HfTiTaSn [No. 99] was studied in HSE06 hybrid DFT, where its computed bandgap energy equals 0.0 eV.
MnPSe [No. 31] was studied in MACE-MPA-0 (machine-learned potential) (remark: doubtful: it relaxed to a cell whose proportions differ from the given one's by over 8%), where its lowest zone-centre optic mode frequency (negative when imaginary) equals 106.9 1/cm.
Pb6S5Te [No. 12] was studied in DFT (PBEsol) (remark: doubtful: the gap is so narrow that the bands may be inverted), where its effective mass of electrons equals 0.12 m_e.
Ba2IrPdO6 [No. 225] (at the lattice parameters of Ba2IrNiO6) was studied in HISS, where its total magnetic moment per atom equals 0.5 μB/atom.